{"formula": "AgNb4S8", "sg": "R3m", "xc": "HSE06 hybrid DFT", "computed band gap [eV]": 0.00}
{"formula": "SrIrTeO6", "sg": "P-31c", "xc": "r2SCAN meta-GGA", "distance to the next valence band of its spin [eV]": 0.16}